Lu4PtCd (F-43m) was studied in DFT-PBEsol, where its E_form equals -0.59 eV per atom.